Calculated properties

## sapphire (aluminium oxide), Ga substitutional on Al paired with a vacant O site (GaAl–VO), charge 0, atom: Al with 5 O at 1.85 to 1.96 Å, 1.9 Å from the defect
PBEsol ΔSCF on r2SCAN geometries results
remark: such values missed their lab check, which had only other elements
ΔEB(Al 2p) relative to the perfect crystal: -0.10 eV